First-principles data

H2S on freestanding 1L-MoS2, associative (non-dissociative) adsorption at 0.72 nm⁻² / RPA+rSE@PBEsol//r2SCAN+rVV10 (remark: not checked against measurements) / energy of adsorption, negative when adsorption is favorable -0.17 eV
SiH4 adsorbed on amorphous SiO2 with 4.1 F per nm², associative (non-dissociative) adsorption at 0.69 nm⁻² / CCSD(T)-corrected RPA+rSE//r2SCAN+rVV10 (remark: not checked against measurements; one small patch, and a learned potential made the glass; the surface is metastable, as it has a lower form) / energy of adsorption, negative when adsorption is favorable -0.23 eV
Zr(NEtMe)4 adsorbed on hydroxylated anatase TiO2(001), with 4.7 terminal OH per nm², associative (non-dissociative) adsorption at 0.39 nm⁻² / r2SCAN+rVV10 (remark: not checked against measurements; the gap nearly closes, so it's sensitive to the cell and method; the real surface's reconstruction is left out; at best metastable, as a reacted form is lower in r2SCAN+rVV10) / energy of adsorption, negative when adsorption is favorable -1.22 eV
SiH2Cl2 adsorbed on GaN(0001), with NH2 on three in four of the top Ga atoms and NH3 on the rest, coverage 0.95 per nm², intact / rev-vdW-DF2//r2SCAN+rVV10 (remark: not checked against measurements; the slab has an unscreened polarization field) / energy of adsorption, negative when adsorption is favorable -0.32 eV
SiMe3(OMe) adsorbed on bare Ru(0001), coverage 0.99 per nm², intact / r2SCAN+rVV10 (remark: this method missed its lab check) / energy of adsorption, negative when adsorption is favorable -1.04 eV
SiMe3Cl adsorbed on Si(111), with one CH3 on each top Si atom, coverage 0.87 per nm², intact / rev-vdW-DF2//r2SCAN+rVV10 (remark: not checked against measurements) / energy of adsorption, negative when adsorption is favorable -0.29 eV
SiBr4 adsorbed on amorphous Al2O3 with 7.2 OH per nm², coverage 0.90 per nm², intact / HSE06-D3//r2SCAN+rVV10 (remark: not checked against measurements; one small patch, and a learned potential made the glass; the surface is metastable, as it has a lower form; at best metastable, as a reacted form is lower in r2SCAN+rVV10) / energy of adsorption, negative when adsorption is favorable -1.15 eV
TiF4(ads) on Si-terminated TiSi2(111), C54 phase / r2SCAN+rVV10//rev-vdW-DF2 (remark: the same calculation in rev-vdW-DF2 missed its lab check) / E_ad (negative = bound) -0.28 eV / formation energy (reference species: Ti(s), HF(g), H2(g)) -6.23 eV
cyclo[C(CH2CH3)(SiI3)CHCHCHCH] adsorbate on the Ru/Si-terminated (110) facet of RuSi (CsCl type) / rev-vdW-DF2 (remark: this method missed its lab check) / E_ad (negative = bound) -1.42 eV / ΔE_form (ref. CH4(g), SiH4(g), HI(g), H2(g)) 3.58 eV
adsorbed CH3I on silicon-terminated MoSi2(10-11) (hexagonal polymorph) / RPBE//rev-vdW-DF2 (remark: the same calculation in rev-vdW-DF2 missed its lab check) / E_ad (negative = bound) 0.07 eV / E_form (ref. CH4(g), HI(g), H2(g)) 0.81 eV
NH2/θ-TaN(0001) with a full monolayer of NH on the next-layer N positions, associative (non-dissociative) adsorption at 1.12 nm⁻² / vdW-DF2 (remark: not checked against measurements; an idealized termination; at best metastable, as a reacted form is lower in r2SCAN+rVV10; a bond of the surface opens) / energy of adsorption, negative when adsorption is favorable -0.50 eV
BMe3 adsorbed on bare Ge(100), with buckled dimers (p(2×2)), associative (non-dissociative) adsorption at 0.78 nm⁻² / ωB97M-V//r2SCAN+rVV10 (remark: the same calculation in r2SCAN+rVV10 missed its lab check) / energy of adsorption, negative when adsorption is favorable -0.47 eV
CHF3 adsorption complex on hydroxylated wz-ZnO(10-10) (3.0 terminal OH/nm², 3.0 bridging OH/nm², 3.0 H2O/nm²), associative (non-dissociative) adsorption at 0.75 nm⁻² / RPBE-D3//r2SCAN+rVV10 (remark: not checked against measurements) / energy of adsorption, negative when adsorption is favorable -0.24 eV
Cu(111) with adsorbed Mo(C6H6)2 and no other surface species or termination layer, associative (non-dissociative) adsorption at 1.14 nm⁻² / rev-vdW-DF2 (remark: the same calculation in r2SCAN+rVV10 missed its lab check) / energy of adsorption, negative when adsorption is favorable -0.84 eV
AsH3 on clean monoclinic HfO2(-111), associative (non-dissociative) adsorption at 0.76 nm⁻² / ωB97M-V//r2SCAN+rVV10 (remark: not checked against measurements) / energy of adsorption, negative when adsorption is favorable -0.67 eV
AlH2(acac)(ads) on Ir(111), acac: acetylacetonate / r2SCAN+rVV10//rev-vdW-DF2 (remark: the same calculation in rev-vdW-DF2 missed its lab check; a bond is so stretched that an adsorbate may be little more than its pieces) / E_ad (negative = bound) -4.46 eV / E_f (vs. Al(s), CH4(g), H2O(g), H2(g)) 0.46 eV